DFT results

We ran ωB97M-V//ωB97X-D3(BJ) on gaseous Hf(SiH3)(NMe2)3 (name: tris(dimethylamido)(silyl)hafnium) and found that its energy of the optimised cation relative to the vertically ionised molecule is -0.77 eV.
We ran ωB97M-V//ωB97X-D3(BJ) on gaseous SeH(NEt2) (name: (diethylamido)hydridoselenium) (remark: the ion is at best metastable) and found that its energy of the optimised cation relative to the vertically ionised molecule is -1.30 eV.
When gaseous PtF(acac) (name: (acetylacetonato)fluoroplatinum) is calculated with ωB97M-V//ωB97X-D3(BJ), the energy of the optimised cation relative to the vertically ionised molecule is -0.24 eV and the energy change of the anion on relaxation from the neutral geometry is -0.49 eV.
We ran ωB97M-V//ωB97X-D3(BJ) on gaseous Hf(OMe)4(OMe2) (name: (dimethyl ether)tetramethoxohafnium) and found that its cation relaxation energy (E_rearranged − E_neutral geometry) is -1.25 eV.